rhombohedral AlPd<sub>4</sub>Sn<sub>2</sub>Sr (No. 166); r2SCAN; mean Sr Bader volume 20.1 Å3; mean Pd Bader volume 22.4 Å3; mean Al Bader volume 6.7 Å3; mean Sn Bader volume 22.2 Å3
tetragonal Ag<sub>3</sub>IrLa<sub>4</sub> (No. 123); r2SCAN; La 5d orbital occupancy per atom 2.2; centroid of the occupied La 5d PDOS (E<sub>F</sub> = 0) -2.04 eV; La 4f orbital occupancy per atom 0.2; centroid of the occupied La 4f PDOS (E<sub>F</sub> = 0) -1.74 eV; Ir 5d orbital occupancy per atom 8.0; centroid of the occupied Ir 5d PDOS (E<sub>F</sub> = 0) -2.38 eV
tetragonal BaGe<sub>2</sub>Rh<sub>2</sub> (No. 139); r2SCAN; elastic modulus c<sub>11</sub> 156 GPa; elastic modulus c<sub>12</sub> 68.8 GPa; elastic modulus c<sub>13</sub> 47.5 GPa; elastic modulus c<sub>33</sub> 67.9 GPa; elastic modulus c<sub>44</sub> 44.3 GPa; elastic modulus c<sub>66</sub> 72.7 GPa
orthorhombic Mn<sub>2</sub>Pd<sub>8</sub>Te (No. 71); r2SCAN; magnetic moment 0.00 μB/atom